Computed values

- vacancy-compensated Ba-doped Pca2₁ HfO2, Ba on 3.12% of cation sites and vacancies on 1.56% of O sites, (111)-oriented film at +1% biaxial strain, single Hf31BaO63 special quasirandom structure: r2SCAN+rVV10 effective coordination number of Ba 7.0, mean bond length of Ba 2.597 Å, effective coordination number of Hf 6.6, mean bond length of Hf 2.134 Å, effective coordination number of O 3.3, mean bond length of O 2.134 Å